MACE-MPA-0 (machine-learned potential) gives rhombohedral MnIr2Sn4 [R-3m, No. 166] (in the MnIr2Al4 lattice) a polycrystalline shear modulus in the Voigt-Reuss-Hill approximation of 55.67 GPa, a polycrystalline Young's modulus (Hill) of 158.8 GPa, a c11 of 437.6 GPa, a c12 of 350.2 GPa, a c13 of 287.6 GPa and a c33 of 516.7 GPa. PET-OMat-S (machine-learned potential) gives AlB2-type NbB2 [P6/mmm] a bulk modulus B of 263 GPa. PET-OMat-S (machine-learned potential) predicts that trigonal TiWAl10 [P312, No. 149] has a heat of formation of -0.18 eV per atom. PBEsol predicts that cubic MoFeCoGe [F-43m, No. 216] has a bulk modulus B of 242 GPa.